Simulation summary

We ran PBEsol on Al12Ir13Si16 (Pm-3m) and found that its formation energy is -0.7 eV per atom.

We ran r2SCAN on the (10-17) surface of smithsonite (ZnCO3) (R-3c) and found that its surface energy is 0.6 J/m².